Computed values

At the rMS-RPBEl level, an I substitutional on Se in Cd4SSe2Te in I-42m (1 of 8 replaced) (remark: doubtful: it includes the strain energy of another functional's geometry) shows a ΔE_sub of 1.14 eV.
At the HSE level, GaBSi4P2 in I-4 shows a Hill-averaged shear modulus GH of 79.88 GPa, an E_Hill of 191.1 GPa, a BSi2P–GaSi2P mixing energy (I-42d endmembers as reference) of 65.94 meV atom⁻¹, a VRH Poisson's ratio of 0.196, a hardness (Vickers, empirical estimate) of 12.06 GPa and a longitudinal wave speed cL in a polycrystal of 8.343 km s⁻¹.
According to r²SCAN, the (110) surface of AuCuF6 in P21/c (8.6 Å film) has a vacuum work function of 7.83 eV.
According to HSE, a (110)-oriented MnIr4 surface in I4/m (8.5 Å slab) (remark: not the ground state) has a magnetization M of 0.92 μ_B/atom.
At the HISS level, a (010)-oriented K3Na2I5 surface in Immm (13.7 Å slab) (remark: doubtful: it includes the strain energy of another functional's geometry) shows a surface formation energy of 0.08 J m-2.
According to GGA-PBEsol, a (010)-oriented LiFePb2O6 surface in C2/c (7.9 Å slab) (remark: not the ground state) has a surface formation energy of 0.55 J m-2.
At the GGA-PBEsol level, Ca2Ru2O7 in I41/amd shows a density of states within about 0.4 eV of the Fermi energy of 0.648 states/eV per atom.
According to GGA-PBEsol, Ba8Au2AgP in P2/m has a lattice parameter a of 7.539 Å, a unit-cell parameter b of 9.399 Å and a lattice parameter c of 7.797 Å.
According to rev-vdW-DF2, a two-dimensional crystal of MoReSe4 in Cm (1 monolayer) (remark: doubtful: the average over energy may be far from the value at the Fermi level itself, and can even change the other way) has a density of states within about 0.2 eV of the Fermi energy of 0.426 states/eV per atom.
At the r²SCAN level, a neutral Al-site vacancy (site 2 of 2) in Ga4Al3As7 in C2 (56-atom supercell, referenced to the pure elements) (remark: doubtful) shows a defect formation energy of 4.36 eV.
According to GGA-PBEsol, a neutral Al vacancy in NbCo9Al2 in P4/mmm (48-atom cell) has an average displacement of first-nearest-neighbor atoms away from the defect site of -0.086 Å and a maximum change in position of a host atom of 0.117 Å.
According to rVV10, a P substitutional on S (site 4 of 4) in W3MoS4Se2Te2 in P3m1 (1 of 16 replaced) has a ΔE_sub of 1.31 eV.
According to MACE-MPA-0 (machine-learned potential), BaCa2Mg2In2 in R-3m has a bulk modulus of 25 GPa.
According to HSE, a (111) film of EuPd3 (about 7 Å thick, with La for the outermost Eu) has a theoretical band gap Eg of 0.00 eV.
At the SevenNet-0 (machine-learned potential) level, BaIrPtS2O4 in C2 shows an elastic-constant Debye temperature TD of 217.5 K.
At the HSE level, a (10-10)-oriented rhombohedral BaBiO3 surface (5.3 Å slab) shows a theoretical band gap Eg of 0.00 eV.
At the PET-OMat-S (machine-learned potential) level, a (110)-oriented L10 TaIr surface (4.0 Å slab) shows a surface formation energy of 2.70 J m-2.
At the GGA-PBEsol level, a neutral Pd-site vacancy in UPdCu4 in F-43m (supercell of 24 atoms) (remark: doubtful: the average over energy may be far from the value at the Fermi level itself, and can even change the other way) shows a density of states within about 0.4 eV of the Fermi energy of 2.155 states/eV per atom.
At the PET-OMAD-S (machine-learned potential) level, a neutral Ti-site vacancy in TiTe in P4/nmm (32-atom cell, Te-rich growth conditions) (remark: doubtful: it includes the strain energy of another functional's geometry) shows a defect formation energy of 0.19 eV.
According to PET-OMat-S (machine-learned potential), Pt2Au4GaSn5 in P1 (closely spaced dopants) has an E(pair) − E(isolated defects) of -0.057 eV.
According to AM05, Co2NiAl4 in R3m has a magnetization M of 0.14 μ_B/atom.
At the r²SCAN level, HfCrRuAl in F-43m shows a formation energy of -0.57 eV per atom.
At the HSE level, a (001)-oriented Pb2O3 surface in P21/c (14.4 Å slab) shows an E_vac − E_CBM of 4.15 eV.
According to HSE, a neutral O-site vacancy (site 2 of 3) in ScMoO4F in C2/m (supercell of 28 atoms) has a maximum change in position of a host atom of 0.471 Å.